According to r2SCAN meta-GGA, copper at the nickel position in La2NiPtO6 (No. 12) (1/4 substitution) (remark: not the ground state) has a total spin magnetic moment of the cell of 7 Bohr magnetons and a max. atomic spin moment ms of 1.618 Bohr magnetons.
According to DFT-LDA, a neutral lanthanum vacancy in CaLaPTe (No. 160) (cell size N_atoms = 28) (remark: doubtful) has a total spin magnetic moment of the cell of 0.000 Bohr magnetons.
According to r2SCANh, a neutral phosphorus vacancy (next to 3 Al and 1 In) in InAlPSb (No. 160) (cell size N_atoms = 32) (remark: doubtful) has a total spin magnetic moment of the cell of 0.500 Bohr magnetons and a max. atomic spin moment ms of 0.180 Bohr magnetons.
According to r2SCAN+rVV10, zinc at the indium position (6-fold site) in brownmillerite Ba2In2O5 (1/8 substitution) (remark: doubtful: the moment doesn't fit the electron count, so bands are partly filled on this k-mesh) has a total spin magnetic moment of the cell of 0.667 Bohr magnetons and a max. atomic spin moment ms of 0.109 Bohr magnetons.
According to r2SCAN+D3(BJ)-ATM, yttrium at the calcium position in Ca2SiS4 (No. 70) (1/8 substitution) (remark: doubtful: the moment doesn't fit the electron count, so bands are partly filled on this k-mesh) has a total spin magnetic moment of the cell of 0.704 Bohr magnetons and a max. atomic spin moment ms of 0.139 Bohr magnetons.
According to DSH, a neutral cadmium vacancy (site 1 of 3) in Cd3ZnS4 (No. 160) (cell size N_atoms = 32) (remark: doubtful) has a total spin magnetic moment of the cell of 2 Bohr magnetons.
At the MS-PBEl level, Ni substituting for Mg (site 1 of 2) in Mg2CoWO6 (R3) (1 in 8) shows a total spin magnetic moment of the cell of 14 Bohr magnetons and a max. atomic spin moment ms of 2.647 Bohr magnetons.
According to r2SCAN meta-GGA, a neutral actinium self-interstitial in AcOH (No. 166) (cell size N_atoms = 24) (remark: doubtful) has a total spin magnetic moment of the cell of 0.000 Bohr magnetons and a max. atomic spin moment ms of 0.000 Bohr magnetons.
At the r2SCAN meta-GGA level, a neutral arsenic vacancy (site 7 of 8) in InGa3Al4As8 (No. 6) (cell size N_atoms = 64) shows a total spin magnetic moment of the cell of 1 Bohr magnetons and a max. atomic spin moment ms of 0.092 Bohr magnetons.
According to HSEsol, Co substituting for Pd in L12 PdCu3 (Pm-3m) (1 in 8) (remark: doubtful) has a total spin magnetic moment of the cell of 2.015 Bohr magnetons.
According to optB86b-vdW, bismuth at the tellurium position (site 2 of 2) in CaAl2Te4 (No. 66) (1/16 substitution) has a total spin magnetic moment of the cell of 1 Bohr magnetons and a max. atomic spin moment ms of 0.393 Bohr magnetons.
At the AM05 level, manganese at the silver position in AgAlSiSe4 (No. 82) (1/5 substitution) shows a total spin magnetic moment of the cell of 4.074 Bohr magnetons and a max. atomic spin moment ms of 3.767 Bohr magnetons.